Computed values

With v2-sregTM, we obtain for a (11-20) film of SrAl2H2 (about 14 Å thick, with Cl for the outermost H) a vacuum work function of 4.41 eV.

With PET-OMat-S (machine-learned potential), we obtain for monoclinic Cd6Te5Se in No. 8 a volume of 35.2 Å³/atom.

With PBEsol, we obtain for the point defect Bi_{Cd} in tetragonal magnesium cadmium zinc sulfide (Mg2CdZnS4) in No. 121 (site fraction 1/4) a ΔE_sub of 2.53 eV.

Calculations on the point defect v_{Ge}^0 (site 3 of 3) in rhombohedral Ti4Pt4Ge3Si in No. 160 (36-atom supercell, referenced to the pure elements) with r2SCAN yield an E_f of 4.16 eV.

With HSE06, we obtain for a (010)-oriented surface of orthorhombic gallium germanide (Ga5Ge) in No. 65 (11.9 Å thin film) (remark: doubtful: it includes the strain energy of another functional's geometry) a surface energy per unit area of 0.54 J m-2.

Calculations on a (10-11)-oriented surface of rhombohedral Pt2Sn5 intermetallic in No. 166 (7.8 Å thin film) with HSE06 yield a calculated E_g of 0.00 eV.

With HSE06, we obtain for the point defect v_{Zn}^0 (next to 4 Se) in trigonal BeZn2Se2Te in No. 156 (24-atom supercell, referenced to the pure elements) (remark: doubtful: it includes the strain energy of another functional's geometry) an E_f of 3.97 eV.

Calculations on the point defect v_{In}^0 (site 1 of 2) in trigonal indium aluminum arsenide (In5AlAs6) in No. 157 (cell size N_atoms = 36) with r2SCAN yield a mean radial displacement of the defect's first coordination shell (positive outward) of -0.245 Å and a largest host-atom relaxation distance of 0.270 Å.

Calculations on the point defect Si_{Ga} in rhombohedral Ca2Mg3Ga intermetallic in No. 166 (25% Si-doped) with HSE03+SOC yield a DOS within ~0.4 eV of E_F of 0.534 states/eV per atom.

With PET-MAD-S 1.6 (machine-learned potential), we obtain for LaAu2GaSi in P4/nmm a lowest optical phonon frequency at Γ (imaginary shown as negative) of 51.14 cm^-1.

Calculations on the point defect v_{Mo}^0 in rhombohedral Ta3Mo2 intermetallic in No. 166 (35-atom host supercell, Ta-rich regime) with r²SCAN+D3(BJ) yield an E_f of 3.31 eV.

With MACE-MPA-0 (machine-learned potential), we obtain for tetragonal RhNi4 intermetallic in No. 139 (remark: without LO-TO splitting) a maximum zone-center phonon frequency (no LO-TO splitting) of 253 cm^-1.